When HfSiC<sub>2</sub> (P6<sub>3</sub>mc) is calculated with PET-MAD-S 1.6 (machine-learned potential), the shear modulus (VRH average) is 76.67 GPa, the VRH Young's modulus is 198.5 GPa, the stiffness matrix element C11 is 280.4 GPa, the stiffness matrix element C12 is 93.60 GPa, the stiffness matrix element C13 is 104.0 GPa and the stiffness matrix element C33 is 286.1 GPa. When MnAlSr<sub>2</sub>O<sub>5</sub>F (Pmmm) is calculated with MACE-MPA-0 (machine-learned potential) (remark: not the ground state; without LO-TO splitting), the highest phonon wavenumber at q = 0 (without LO–TO splitting) is 546 cm-1.